Task: estimate the B3LYP-D4/C-PCM with no outer waters result for Mn(HNO₃)(OH)(H₂O)₄²⁺ (aq) (octahedral, quintet, ligand bound by 1 O, protonated at O; ligand, in any protonation state: nitrate).
Answer: highest harmonic vibrational frequency 3809 1/cm

Task: estimate the B3LYP-D4/C-PCM with no outer waters result for Ce(H₂PO₄)₂(H₂O)₇²⁺ (aq) (tricapped trigonal prismatic, singlet, ligand bound by 2 phosphoryl O, protonated at phosphoryl O ×4; ligand, in any protonation state: phosphate).
Answer: highest harmonic vibrational frequency 3832 1/cm

Task: estimate the B3LYP-D4/C-PCM with no outer waters result for Ce(C₃H₅O₃)(H₂O)₇²⁺ (aq) (tricapped trigonal prismatic, doublet, ligand bound by 1 alcohol OH and 1 carboxyl O, protonated at coordinated alcohol O; ligand, in any protonation state: L-lactate).
Answer: highest harmonic vibrational frequency 3839 1/cm

Task: estimate the B3LYP-D4/C-PCM with no outer waters result for aqueous [Hf(C10H14N2O8)(H2O)2]²⁺ (square antiprismatic, singlet, ligand bound by 2 amine N and 4 carboxyl O, protonated at carboxyl O ×2; ligand, in any protonation state: ethylenediaminetetraacetate).
Answer: highest harmonic vibrational frequency 3816 1/cm

Task: estimate the B3LYP-D4/C-PCM with no outer waters result for VF₃(OH)(H₂O)₂⁻ (aq) (distorted octahedral shape, total spin S = 1).
Answer: highest harmonic vibrational frequency 3837 1/cm

Q: What does B3LYP-D4/C-PCM with no outer waters give for [Bi(C₆H₄O₂)(OH)(H₂O)₂](aq) (roughly square pyramidal, singlet, ligand bound by 2 phenolic O; ligand, in any protonation state: catecholate)?
A: The highest harmonic vibrational frequency is 3831 1/cm.

Q: What does B3LYP-D4/C-PCM with no outer waters give for Rh(CH₃N₅)(OH)(H₂O)₄²⁺ (aq) (octahedral, singlet, ligand bound by 1 ring N, protonated at ring N; ligand, in any protonation state: 5-aminotetrazolate)?
A: The highest harmonic vibrational frequency is 3773 1/cm.

Task: estimate the B3LYP-D4/C-PCM with no outer waters result for aqueous [Hf(H3SiO4)2(OH)3(H2O)]⁻ (octahedral, singlet, ligand bound by 2 O, protonated at O ×6; ligand, in any protonation state: silicate).
Answer: highest harmonic vibrational frequency 3848 1/cm

Task: estimate the B3LYP-D4/C-PCM with no outer waters result for Pt(C₂H₈N₂)₂²⁺ (aq) (square planar, singlet, ligand bound by 4 amine N; ligand, in any protonation state: ethylenediamine).
Answer: highest harmonic vibrational frequency 3518 1/cm

Q: What does B3LYP-D4/C-PCM with no outer waters give for [Sc(SO₄)(OH)(H₂O)₅](aq) (pentagonal bipyramidal, singlet, ligand bound by 1 sulfuryl O; ligand, in any protonation state: sulfate)?
A: The highest harmonic vibrational frequency is 3839 1/cm.

Q: What does B3LYP-D4/C-PCM with no outer waters give for aqueous [Ce(C4H5NO4)(H2O)6]⁺ (tricapped trigonal prismatic, doublet, ligand bound by 1 amine N and 2 carboxyl O; ligand, in any protonation state: L-aspartate)?
A: The highest harmonic vibrational frequency is 3845 1/cm.

Q: What does B3LYP-D4/C-PCM with no outer waters give for aqueous [Ce(C5H7O2)2(H2O)4]⁺ (square antiprismatic, doublet, ligand bound by 4 carbonyl O; ligand, in any protonation state: acetylacetonate)?
A: The highest harmonic vibrational frequency is 3841 1/cm.

Task: estimate the B3LYP-D4/C-PCM with no outer waters result for [Fe(C₄H₁₄N₃)(OH)(H₂O)₃]³⁺ in aqueous solution (octahedral, sextet, ligand bound by 2 amine N, protonated at amine N; ligand, in any protonation state: diethylenetriamine).
Answer: highest harmonic vibrational frequency 3808 1/cm

Task: estimate the B3LYP-D4/C-PCM with no outer waters result for Sn(C₂H₃O₂)(OH)₄(H₂O)⁻ (aq) (octahedral, singlet, ligand bound by 1 carboxyl O; ligand, in any protonation state: acetate).
Answer: highest harmonic vibrational frequency 3794 1/cm